DFT results

Crystal	Symmetry	System	Functional	Remark	Result
NbS3SeW	P3m1	-	vdW-DF	-	shear modulus (Hill average) 22.70 GPa; Young's modulus (Hill average) 57.63 GPa; elastic constant C11 166.4 GPa; elastic constant C12 52.10 GPa; elastic constant C13 6.75 GPa; elastic constant C33 33.47 GPa
Li2O6WZr	R3	point defect Nb_W, substitution level 1/4	BLYP	doubtful: it includes the strain energy of another functional's geometry	substitution energy 0.6 eV
N5Nb2Ta2Ti(100) surface	C2/m	film thickness 13.9 Å	PBE	doubtful: it includes the strain energy of another functional's geometry	surface energy 1.7 J/m2
ordered Cd0.5Zn0.5Te(11-20) surface	P3m1	film thickness 4.4 Å	PBE0@PBE	-	ionization energy 6.5 eV